Computed values

1. BiZnO₂Cl [P2₁/m, No. 11]: r2SCAN+rVV10 density 6.41 g/cm³, energy above competing phases 76 meV/atom, cohesive energy 3.74 eV/atom
2. Ti₂Ge [P4/nmm, No. 129]: r2SCAN meta-GGA density 5.72 g/cm³, energy above competing phases 25 meV/atom, cohesive energy 5.06 eV/atom, states at Fermi level 0.64 per eV per atom
3. Pd₂GaSn₃ [R3̄m, No. 166]: r2SCAN meta-GGA density 8.28 g/cm³, energy above competing phases 43 meV/atom, cohesive energy 3.81 eV/atom, states at Fermi level 0.38 per eV per atom
4. SnSbTe₃ [R3m, No. 160]: r2SCAN meta-GGA density 6.20 g/cm³, energy above competing phases 12 meV/atom, cohesive energy 2.68 eV/atom, states at Fermi level 0.53 per eV per atom
5. La10Al2N5 [P4/mmm]: GGA-PBEsol density 6.30 g/cm³, energy above competing phases 32 meV/atom, states at Fermi level 0.57 per eV per atom
6. HfW₂B₄ [Immm, No. 71]: r2SCAN meta-GGA density 13.85 g/cm³, energy above competing phases 48 meV/atom, cohesive energy 7.35 eV/atom, states at Fermi level 0.29 per eV per atom
7. Cs2NaVTe4 [Fddd]: r2SCAN+rVV10 density 4.18 g/cm³, energy above competing phases 57 meV/atom, cohesive energy 3.08 eV/atom
8. Li₂TeO₄ [R3̄c, No. 167]: r2SCAN meta-GGA density 4.45 g/cm³, energy above competing phases 138 meV/atom, cohesive energy 3.94 eV/atom [measured: Li2TeO4 (tetragonal, distorted inverse spinel, P4122): density = 4.48 g/cm³ (measured density)]
9. Li₈Hf₃TiN₈ [P1̄, No. 2]: r2SCAN meta-GGA density 6.45 g/cm³, energy above competing phases 13 meV/atom, cohesive energy 5.05 eV/atom
10. CsYO₂ [P6₃/mmc, No. 194]: r2SCAN meta-GGA density 5.70 g/cm³, energy above competing phases -41 meV/atom, cohesive energy 5.50 eV/atom
11. Ti₂TaN₃ [Immm, No. 71]: r2SCAN meta-GGA density 8.91 g/cm³, energy above competing phases 89 meV/atom, cohesive energy 6.94 eV/atom, states at Fermi level 0.43 per eV per atom
12. RuPdGa₂ [Pmma, No. 51]: r2SCAN meta-GGA density 10.32 g/cm³, energy above competing phases 44 meV/atom, cohesive energy 4.51 eV/atom, states at Fermi level 0.34 per eV per atom
13. BaMn₄FeGe₂Sb [P4/mmm, No. 123]: r2SCAN meta-GGA density 6.30 g/cm³, energy above competing phases 73 meV/atom, cohesive energy 3.67 eV/atom, states at Fermi level 0.20 per eV per atom
14. Ta19C20 [P4/m]: r2SCAN meta-GGA density 13.83 g/cm³, cohesive energy 8.36 eV/atom, states at Fermi level 0.248 per eV per atom
15. Fe₁₀Pt₁₇Al₃ [C2, No. 5]: r2SCAN meta-GGA density 15.37 g/cm³, energy above competing phases 59 meV/atom, cohesive energy 5.58 eV/atom, states at Fermi level 0.45 per eV per atom
16. Pb₃SnTe₄ [Pmm2, No. 25]: r2SCAN+rVV10 density 7.70 g/cm³, energy above competing phases 4 meV/atom, cohesive energy 3.28 eV/atom
17. (N₂O)(CF₄)₂(PF₅)₅ [R3m, No. 160]: r2SCAN+rVV10 density 2.56 g/cm³, energy above competing phases 26 meV/atom, cohesive energy 4.18 eV/atom
18. PrYSiO₄Te [Pbcm, No. 57]: r2SCAN meta-GGA density 5.94 g/cm³, energy above competing phases 32 meV/atom
19. CsRh₄GeSiAs [Pmmm, No. 47]: GGA-PBEsol density 7.47 g/cm³, energy above competing phases 49 meV/atom, states at Fermi level 0.35 per eV per atom
20. Na₂Ge₂O₅ [Pbca, No. 61]: r2SCAN meta-GGA density 3.91 g/cm³, energy above competing phases 23 meV/atom, cohesive energy 4.58 eV/atom
21. La3Y3O8(NO3)2 [P-1]: r2SCAN meta-GGA density 4.60 g/cm³, energy above competing phases 87 meV/atom, cohesive energy 5.99 eV/atom
22. La₄NiRu₂Si [Pm, No. 6]: r2SCAN+rVV10 density 7.43 g/cm³, energy above competing phases 107 meV/atom, cohesive energy 5.39 eV/atom, states at Fermi level 0.44 per eV per atom
23. Li2Ba2AgAsTe2 [P63/mmc]: r2SCAN+rVV10 density 5.14 g/cm³, energy above competing phases 27 meV/atom, cohesive energy 3.68 eV/atom
24. Lu₂CrO₆ [Pc, No. 7]: r2SCAN meta-GGA density 7.46 g/cm³, energy above competing phases -8 meV/atom, cohesive energy 6.22 eV/atom